## Sr2NbVO6 [I4/m, tetragonal]
r2SCAN+U results
bulk elastic modulus: 170 GPa

## SrLaMnSnO6 [P1, triclinic]
r2SCAN+U results
bulk elastic modulus: 151 GPa

## EuBi2 [Cmcm, orthorhombic]
r2SCAN+rVV10 results
bulk elastic modulus: 44 GPa

## SmRuSi [P4/nmm, tetragonal]
r2SCAN results
bulk elastic modulus: 97 GPa

## Cr2MnFeN [P4/mmm, tetragonal]
r2SCAN results
bulk elastic modulus: 138 GPa

## Pr2Cu2O5 [Pbam, orthorhombic]
r2SCAN results
bulk elastic modulus: 140 GPa

## Fr2AgInF6 [Fm-3m, cubic]
r2SCAN results
bulk elastic modulus: 47 GPa

## MgAu6In [Amm2, orthorhombic]
r2SCAN results
bulk elastic modulus: 129 GPa

## In4(P2S6)3 [P21/c, monoclinic]
r2SCAN+rVV10 results
bulk elastic modulus: 28 GPa

## Rb2CrF5 [Pnma, orthorhombic]
r2SCAN+U results
bulk elastic modulus: 39 GPa

## V3Zn2N [P4132, cubic]
r2SCAN results
bulk elastic modulus: 210 GPa

## CrTiMoO6 [P42nm, tetragonal]
r2SCAN+U results
bulk elastic modulus: 237 GPa

## Hf6Co23 [Fm-3m]
r2SCAN results
bulk elastic modulus: 181 GPa

## HfNiAl [P-62m, hexagonal]
r2SCAN results
bulk elastic modulus: 158 GPa

## HfCoSn [P-62m, hexagonal]
r2SCAN results
bulk elastic modulus: 149 GPa

## SrCa(CO3)2 [C2/c, monoclinic]
r2SCAN results
bulk elastic modulus: 72 GPa